With r2SCAN, we obtain for a Zn atom (bonded to 4 O and 1 H; to 4 O without the defect; 1.83 Å from the defect) at interstitial H (charge -1; as H on metal; nearest metals Ga at 1.6 Å, Zn at 1.8 Å, Ga at 2.9 Å, In at 3.0 Å and Ga at 3.2 Å) in amorphous form of InGaZnO4 (remark: not checked against measurements; a learned potential made the glass; usually not the lowest form at this charge; without the cell's charged background, about 0.2 eV higher per unit of positive charge; with the core hole its sign may differ) a ΔE_B(Zn 1s, initial state) with respect to the pristine-film Zn average of 0.13 eV and a Zn 1s binding energy shift in the initial-state approximation, relative to the same atom without the defect of 0.01 eV.